Computed values

Q: What does dielectric-dependent r2SCAN hybrid on r2SCAN geometries give for interstitial C at the C core of the 90° Shockley partial in SiC (F-43m) (Burgers vector 1/6⟨112⟩, line along ⟨110⟩, glide plane (111), core structure: glide set, with the double-period reconstruction, one defect per 12.3 Å of line) (remark: the same calculation in r2SCAN missed its lab check in Si)?
A: The dislocation binding energy with the Fermi level at the middle of the band gap, positive if attractive, defect charge +1 in the bulk and 0 at the dislocation core is 5.18 eV.

Task: estimate the HSE06 on r2SCAN geometries result for undissociated screw dislocation with interstitial K at its core, in Si (Fd3̄m) (Burgers vector 1/2⟨110⟩, line along ⟨110⟩, core structure: glide set, reconstructed with a double period, one defect per 15.4 Å of line) (remark: the same calculation in r2SCAN missed its lab check; the core shifts or is rebuilt, so it depends on the defects' spacing).
Answer: defect–dislocation interaction energy, attraction counted as positive, Fermi energy 0.22 eV above the valence band edge 5.01 eV and defect–dislocation interaction energy, attraction counted as positive, Fermi energy 0.95 eV above the valence band edge 4.86 eV

Q: What does dielectric-dependent r2SCAN hybrid on r2SCAN geometries give for Zn substituting for Ga at the Ga core of a 90° Shockley partial in GaSb (F4̄3m) (Burgers vector 1/6⟨112⟩, line along ⟨110⟩, glide plane (111), core structure: glide set, with the double-period reconstruction, one defect per 17.3 Å of line) (remark: the same calculation in r2SCAN missed its lab check in Si; only the best place tried, as it's hardly bound or is repelled; includes the potential of a charged line, which depends on the cell; an electronic state is unsure)?
A: The binding energy to the dislocation in charge state -1 (positive = attractive) is -0.05 eV.

Q: What does r2SCAN give for Cu interstitial at the Ga core of the perfect 60° dislocation in GaAs (F4̄3m) (Burgers vector 1/2⟨110⟩, line along ⟨110⟩, glide plane (111), core structure: glide set, with a 5/7 ring and a single period, one defect per 16.0 Å of line) (remark: this method missed its lab check in Si; includes the potential of a charged line, which depends on the cell)?
A: The dislocation binding energy with the Fermi level at the middle of the band gap, positive if attractive, defect charge +1 in the bulk and -1 at the dislocation core is 0.60 eV and the binding energy to the dislocation in charge state +1 (positive = attractive) is 0.36 eV.